Calculated properties

Within transition-state theory on optB88-vdW//r2SCAN+rVV10, the reaction O-H* + Ta(NMe2)5 → O-Ta(NMe2)4* + HNMe2 (Ta(NMe2)5 = pentakis(dimethylamido)tantalum) at a full inhibitor layer of bis(dimethylamino)dimethylsilane (bound by SiMe2(NMe2)2 + H* → SiC4H12N* + C2H7N; 2.1 per nm²) on a-SiO₂ with an OH site density of 4.1 sites/nm² (1.45 nm² cell, gas at 10 Pa) (remark: not checked against measurements; an unconfirmed saddle; one patch of a glass that a learned potential made; the slab has a lower form; with estimated vibrations) is found to have an Arrhenius activation energy of the reaction from the adsorbed state at 250 °C of 1.36 eV, a lg(k/s⁻¹) for the reaction starting from the adsorbed state, 250 °C of -3.2, a log10 k_r (reverse reaction, k_r in s⁻¹) at 250 °C of 10.2 and a log10 of the reaction probability per surface collision at 250 °C of -12.9. Within transition-state theory on optB88-vdW//r2SCAN+rVV10, the reaction Ru(EtCp)2 → C14H17Ru* + H* (by C-H scission; Ru(EtCp)2 = bis(ethylcyclopentadienyl)ruthenium) at a full inhibitor layer of acetylacetone (enol) (bound by Hacac → C5H7O2* + ½ H2; 2.5 per nm²), less one molecule per cell, on Ru (0001), bare (1.57 nm² cell, gas at 10 Pa) (remark: not checked against measurements; with estimated vibrations) is found to have an Arrhenius activation energy of the reaction from the adsorbed state at 250 °C of 0.59 eV, a lg(k/s⁻¹) for the reaction starting from the adsorbed state, 250 °C of 7.1, a log10 k_r (reverse reaction, k_r in s⁻¹) at 250 °C of 8.0 and a log10 of the reaction probability per surface collision at 250 °C of -0.7. The reaction Mo(NtBu)2(NMe2)2 → Mo(NtBu)2(NMe2)* + NMe2* (Mo(NtBu)2(NMe2)2 = bis(tert-butylimido)bis(dimethylamido)molybdenum) at a full inhibitor layer of 3-hexyne (bound by hexyne → C6H9* + ½ H2; 3.4 per nm²) on W (110), bare (1.48 nm² cell, gas at 10 Pa) was studied in transition-state theory on r2SCAN+rVV10 (remark: not checked against measurements; a higher saddle may lie on the way; with estimated vibrations), where its Arrhenius activation energy of the reaction from the adsorbed state at 250 °C equals 3.95 eV, its log10 of the prefactor of the reaction from the adsorbed state in s⁻¹ at 250 °C equals 9.3, its lg(k/s⁻¹) for the reaction starting from the adsorbed state, 250 °C equals -28.8 and its log10 of the forward turnover frequency in s⁻¹ at 250 °C, neglecting the reverse reaction equals -37.3. The reaction O-H* + Ru(PhEt)(Et-chd) → O-Ru(PhEt)(Et-chd·H)* (Ru(PhEt)(Et-chd) = (1-ethyl-1,4-cyclohexadiene)(ethylbenzene)ruthenium) on a-Al₂O₃ with an OH site density of 7.2 sites/nm² (1.11 nm² cell, gas at 10 Pa) was studied in transition-state theory on rev-vdW-DF2//r2SCAN+rVV10 (remark: this method missed its lab check on sticking probabilities; a lower path may exist; crowded by its periodic images; one patch of a glass that a learned potential made; the slab has a lower form), where its Arrhenius activation energy of the reaction from the adsorbed state at 250 °C equals 1.51 eV, its lg(k/s⁻¹) for the reaction starting from the adsorbed state, 250 °C equals -2.3, its log10 k_r (reverse reaction, k_r in s⁻¹) at 250 °C equals 8.2 and its log10 of the forward turnover frequency in s⁻¹ at 250 °C, neglecting the reverse reaction equals -7.7. Within transition-state theory on rev-vdW-DF2//r2SCAN+rVV10, the reaction O-H* + Mo(cht)(CO)3 → O-Mo(CO)3(cht·H)* (Mo(cht)(CO)3 = tricarbonyl(cycloheptatriene)molybdenum) on a-Ta₂O₅ with an OH site density of 4.7 sites/nm² (1.27 nm² cell, gas at 10 Pa) (remark: this method missed its lab check on sticking probabilities; one patch of a glass that a learned potential made; the saddle may be that of another motion; the slab has a lower form; with estimated vibrations) is found to have an Arrhenius activation energy of the reaction from the adsorbed state at 250 °C of 1.14 eV, a lg(k/s⁻¹) for the reaction starting from the adsorbed state, 250 °C of 1.8, a log10 k_r (reverse reaction, k_r in s⁻¹) at 250 °C of 6.0 and a log10 of the forward turnover frequency in s⁻¹ at 250 °C, neglecting the reverse reaction of -2.1. The reaction toluidine → C7H8N* + H* (by C-H scission; toluidine = p-toluidine) on Mo (110), bare (1.12 nm² cell, gas at 10 Pa) was studied in transition-state theory on rev-vdW-DF2//r2SCAN+rVV10 (remark: this method missed its lab check on sticking probabilities), where its Arrhenius activation energy of the reaction from the adsorbed state at 250 °C equals 0.38 eV, its lg(k/s⁻¹) for the reaction starting from the adsorbed state, 250 °C equals 8.9, its log10 k_r (reverse reaction, k_r in s⁻¹) at 250 °C equals 1.6 and its log10 of the reaction probability per surface collision at 250 °C equals 0.0. The reaction Ru(chd)(CO)3 → RuC9H8O3(NH2)* (in which the surface's Si-N bond parts, with what it took from the surface in brackets; Ru(chd)(CO)3 = tricarbonyl(1,3-cyclohexadiene)ruthenium) at a full inhibitor layer of acetic acid (bound by AcOH + NH2* → C2H3O2* + NH3; 4.3 per nm²), less one molecule per cell, on a-Si₃N₄ surface bearing 4.3 NH₂ groups and 4.3 NH groups per nm² (1.16 nm² cell, gas at 10 Pa) was studied in transition-state theory on HSE06-D3(BJ)//r2SCAN+rVV10 (remark: not checked against measurements; its edge-sharing tetrahedra may be unusually reactive; one patch of a glass that a learned potential made; the slab has a lower form; with estimated vibrations), where its Arrhenius activation energy of the reaction from the adsorbed state at 250 °C equals 1.31 eV, its lg(k/s⁻¹) for the reaction starting from the adsorbed state, 250 °C equals -1.7, its log10 k_r (reverse reaction, k_r in s⁻¹) at 250 °C equals -2.0 and its log10 of the forward turnover frequency in s⁻¹ at 250 °C, neglecting the reverse reaction equals -9.5. Within transition-state theory on r2SCAN+rVV10, the reaction MoCp2H2 → C10H11Mo* + H* (by C-H scission; MoCp2H2 = bis(cyclopentadienyl)dihydridomolybdenum) on Pt (111), bare (1.07 nm² cell, gas at 10 Pa) (remark: this method missed its lab check on sticking probabilities; its electronic state is in doubt; the adsorbed molecule has a nearly broken bond; with estimated vibrations) is found to have an Arrhenius activation energy of the reaction from the adsorbed state at 250 °C of 0.80 eV, a log10 of the prefactor of the reaction from the adsorbed state in s⁻¹ at 250 °C of 13.7 and a lg(k/s⁻¹) for the reaction starting from the adsorbed state, 250 °C of 6.0. The reaction O-H* + HfCl4 → O-HfCl3* + HCl at a full inhibitor layer of (dimethylamino)trimethylsilane (bound by SiMe3(NMe2) + H* → SiC3H9* + C2H7N; 2.7 per nm²) on amorphous MoO₃ with an OH density of 4.1 nm⁻², as a model of native Mo oxide (1.46 nm² cell, gas at 10 Pa) was studied in transition-state theory on optB88-vdW//r2SCAN+rVV10 (remark: not checked against measurements; a surface atom is drawn up, over an unknown barrier; from a constrained structure, not a true saddle; one patch of a glass that a learned potential made; the products lie above the transition state; with estimated vibrations), where its Arrhenius activation energy of the reaction from the adsorbed state at 250 °C equals 0.55 eV, its lg(k/s⁻¹) for the reaction starting from the adsorbed state, 250 °C equals 7.8 and its log10 of the reaction probability per surface collision at 250 °C equals -2.6. Within transition-state theory on r2SCAN+rVV10, the reaction [C4H4N]* + HfCp(NMe2)3 → NMe2* + [C4H4N]Hf(C5H5)(NMe2)2 (HfCp(NMe2)3 = (cyclopentadienyl)tris(dimethylamido)hafnium) at a full inhibitor layer of pyrrole (bound by pyrrole + OH* → C4H4N* + H2O; 3.3 per nm²) on a-HfO₂ with an OH site density of 6.7 sites/nm² (1.19 nm² cell, gas at 10 Pa) (remark: not checked against measurements; an unconfirmed saddle; one patch of a glass that a learned potential made; with estimated vibrations) is found to have an Arrhenius activation energy of the reaction from the adsorbed state at 250 °C of 1.34 eV, a log10 of the prefactor of the reaction from the adsorbed state in s⁻¹ at 250 °C of 9.5, a lg(k/s⁻¹) for the reaction starting from the adsorbed state, 250 °C of -3.4, a log10 k_r (reverse reaction, k_r in s⁻¹) at 250 °C of -0.1 and a log10 of the reaction probability per surface collision at 250 °C of -13.9. Within transition-state theory on optB88-vdW//r2SCAN+rVV10, the reaction toluidine → C7H8N* + H* (by C-H scission, on the surface's metal atoms; toluidine = p-toluidine) on bare (100) face of TiN (1.16 nm² cell, gas at 10 Pa) (remark: r2SCAN+rVV10 missed its lab check on sticking probabilities) is found to have an Arrhenius activation energy of the reaction from the adsorbed state at 250 °C of 1.47 eV, a lg(k/s⁻¹) for the reaction starting from the adsorbed state, 250 °C of -1.0, a log10 k_r (reverse reaction, k_r in s⁻¹) at 250 °C of 7.1 and a log10 of the reaction probability per surface collision at 250 °C of -6.0. Within transition-state theory on rev-vdW-DF2//r2SCAN+rVV10, the reaction [C4H9S]* + Ta(NMe2)5 → NMe2* + [C4H9S]Ta(NMe2)4 (Ta(NMe2)5 = pentakis(dimethylamido)tantalum) at a full inhibitor layer of butanethiol (bound by BuSH → C4H9S* + ½ H2; 6.1 per nm²), less one molecule per cell, on Cu (111), bare (1.48 nm² cell, gas at 10 Pa) (remark: not checked against measurements; a surface atom is drawn up, over an unknown barrier; an inhibitor lifts off the surface, over an unknown barrier; from a constrained structure, not a true saddle; includes a rearrangement of the surface; the top may be a constrained point on the way into the layer; with estimated vibrations) is found to have an Arrhenius activation energy of the reaction from the adsorbed state at 250 °C of 2.53 eV, a lg(k/s⁻¹) for the reaction starting from the adsorbed state, 250 °C of -10.3 and a log10 of the reaction probability per surface collision at 250 °C of -26.3. Within transition-state theory on optB88-vdW//r2SCAN+rVV10, the reaction O-H* + Ru(tmm)(CO)3 → O-Ru(CO)3(tmm·H)* (Ru(tmm)(CO)3 = tricarbonyl(trimethylenemethane)ruthenium) at a full inhibitor layer of 3-hexyne (bound by hexyne + H* → C6H11*; 2.7 per nm²) on a-TiO₂ with an OH site density of 4.1 sites/nm² (1.46 nm² cell, gas at 10 Pa) (remark: not checked against measurements; one patch of a glass that a learned potential made; with estimated vibrations) is found to have an Arrhenius activation energy of the reaction from the adsorbed state at 250 °C of 1.94 eV, a lg(k/s⁻¹) for the reaction starting from the adsorbed state, 250 °C of -5.9, a log10 k_r (reverse reaction, k_r in s⁻¹) at 250 °C of 3.7 and a log10 of the forward turnover frequency in s⁻¹ at 250 °C, neglecting the reverse reaction of -14.1. Within transition-state theory on optB88-vdW//r2SCAN+rVV10, the reaction Ru(EtCp)2 → C14H17Ru* + H* (by C-H scission, and then H2O leaves to the gas; Ru(EtCp)2 = bis(ethylcyclopentadienyl)ruthenium) at a full inhibitor layer of acetic acid (bound by AcOH + OH* → C2H3O2* + H2O; 5.6 per nm²), less one molecule per cell, on model native oxide of Cu: Cu₂O(100), bridging OH coverage 5.6 per nm² (1.43 nm² cell, gas at 10 Pa) (remark: not checked against measurements; with estimated vibrations) is found to have an Arrhenius activation energy of the reaction from the adsorbed state at 250 °C of 1.85 eV, a lg(k/s⁻¹) for the reaction starting from the adsorbed state, 250 °C of -5.0, a log10 k_r (reverse reaction, k_r in s⁻¹) at 250 °C of 7.7, a k_B T² d ln k_des/dT for the gaseous product at 250 °C of 0.91 eV, a 250 °C desorption rate constant of the gaseous product, as log10(k/s⁻¹) of 7.7 and a log10 of the reaction probability per surface collision at 250 °C of -15.6.